With r2SCAN, we obtain for Cr3Mn [P4/mmm] a volume of 13.5 Å³/atom.
Calculations on monoclinic WO3 [P21/c] with r2SCAN yield an energy spacing of the two uppermost valence bands of 0.00 eV.